Simulation summary

r²SCAN predicts that AlNi9Fe3Li2P6 (P-6) has a net spin moment of 0.32 μ_B/atom.
r2SCAN+U predicts that CrBrCl (C2/c) has a largest site-resolved magnetic moment of 3.47 μ_B, a magnetization of 0.00 T and an energy by which FM order is favored over the best competing order of -9.2 meV per magnetic atom.
r²SCAN predicts that UB (C2/m) has a shear modulus μ of 166 GPa and a Young's modulus of 388 GPa.
r²SCAN predicts that InHgCa (P63/mmc) has a density of 7.65 g/cm³, a cohesive energy per atom of 2.19 eV/atom and a DOS at EF of 0.32 per eV per atom.
r2SCAN+U gives CrGaO3 (C2/m) a volume of 10.6 Å3/atom.
r²SCAN gives NdThOs3Si3 (Pmmn) a density of 11.42 g/cm³, a decomposition energy ΔEd (compound minus competing phases) of 131 meV atom⁻¹ and a DOS at EF of 0.50 per eV per atom.
r²SCAN predicts that GaOsCoTi (F-43m) has a volume of 13.2 Å3/atom.
r²SCAN predicts that Zn3Co12Fe2La2 (R3m) has a net spin moment of 1.29 μ_B/atom.
r2SCAN+rVV10 gives PtNa2C2 (P-3m1) a volume of 17.7 Å3/atom.
DD-r2SCANH with spin-orbit coupling gives GaH2Br5 (P1) a calculated VBM–CBM gap of 6.07 eV.
PBEsol+DMFT at 600 K with a fixed double counting predicts that Fe9S8 (Fm-3m) (double counting: fixed, kelvin: 600) has a magnetic-ion character at the poorer band edge in DMFT, set to 0 if gapless or if a wide band determines the gap of 0.0 %.
r²SCAN gives AgAuF4 (P4/mcc) a density of 6.98 g/cm³, a decomposition energy ΔEd (compound minus competing phases) of 51 meV atom⁻¹ and a cohesive energy per atom of 2.87 eV/atom.
r2SCAN+rVV10 gives Eu3PI3 (Cc) a volume of 33.2 Å3/atom.
r2SCAN+rVV10 predicts that Ni2SeBr2 (P-3m1) has an energy by which FM order is favored over the best competing order of -233 meV per magnetic atom.
vdW-DF3-opt2 predicts that AlNa3P2 (Ibam) has a net spin moment of 0.00 μ_B/atom.
r²SCAN predicts that VMnSi4 (P4/mmm) (no spin) has a B0 of 201 GPa.
r2SCAN+D4 predicts that PH2F3 (P1) has a volume of 11.8 Å3/atom.
r²SCAN gives PuLiO3 (P63/mmc) a largest site-resolved magnetic moment of 2.94 μ_B, a magnetization of 0.00 T and an energy by which FM order is favored over the best competing order of -6.4 meV per magnetic atom.
r2SCAN+rVV10 gives H2P2OF4 (P-1) a density of 2.18 g/cm³, a decomposition energy ΔEd (compound minus competing phases) of 89 meV atom⁻¹ and a cohesive energy per atom of 3.84 eV/atom.
r2SCAN+rVV10 gives ScInS2 (R-3m) a calculated VBM–CBM gap of 0.55 eV.
HSE predicts that CuCsF3 (I4/mcm) has a largest site-resolved magnetic moment of 0.79 μ_B and a magnetization of 0.00 T.
r²SCAN gives BaRhSbF (P4/nmm) a volume of 23.0 Å3/atom.
r²SCAN gives MgKBr3 (Pm) a calculated VBM–CBM gap of 4.58 eV.
r2SCANh predicts that Lu2LiRbO4 (Amm2) has a calculated VBM–CBM gap of 4.84 eV.